DFT results

Compound  Case  Functional  Remark  C 1s binding energy (referenced to the vacuum level of the adsorbate-free surface, calibrated to one measured line) [eV]
α-cristobalite SiO2(101) with 4.9 single silanols per nm²  C atom (in C6H15HfO3; bonded to 2 H, O and C; one of 3 alike) of the adsorbed product of the step O-H* + Hf(OEt)4 → O-Hf(OEt)3* + EtOH, coverage 0.61 per nm²  r2SCAN ΔSCF on r2SCAN+rVV10 geometries  its lab check passed, but had no case like this; the product may have lower forms  291.74